At the AM05 level, monoclinic Ta₂Nb₂HfC₅ [C2/m] shows a mean density of states in a window of roughly ±0.4 eV centred on EF of 0.289 states/eV per atom.

At the BLYP+D3 level, the (112̄0) surface plane of trigonal RbTlS [P3m1] (10.7 Å film) (remark: doubtful: it includes the strain energy of another functional's geometry) shows a specific surface energy of 0.41 J/m^2.

According to r²SCAN+rVV10, the (110) surface plane of tetragonal V₈Co [I4/mmm] (18.5 Å film) has a specific surface energy of 3.22 J/m^2.

At the HSE06 level, the (110) surface of HfZr4Ag [P4/mmm] (8.8 Å film) (remark: doubtful: it includes the strain energy of another functional's geometry) shows a specific surface energy of 1.66 J/m^2.

At the r2SCAN level, a neutral Mg vacancy (V(Mg)) in tetragonal MgScNO [P4/mmm] (32-atom cell) shows an average outward displacement of the defect's nearest neighbors of 0.141 Å and a largest displacement of a host atom of 0.167 Å.

According to MEAM (force field), rhombohedral MnCo₃ [R3̄m] has a Voigt–Reuss–Hill shear modulus of 71.36 GPa, a Hill Young's modulus EH of 190.2 GPa, a second-order elastic constant C11 of 293.0 GPa, a second-order elastic constant C12 of 146.7 GPa, a second-order elastic constant C13 of 129.4 GPa and a second-order elastic constant C33 of 305.0 GPa.

At the r2SCAN level, MoCrAsP3 [Cm] shows a mean density of states in a window of roughly ±0.4 eV centred on EF of 0.353 states/eV per atom and a mixing energy relative to MoCrAs₄ and MoCrP₄ in the Cm structure of 33.27 meV atom⁻¹.

According to MACE-MPA-0 (machine-learned potential), Ba2Zn2Al [C2/m] has a min. optical phonon freq. at Γ (imag. as negative) of 40.15 cm^-1.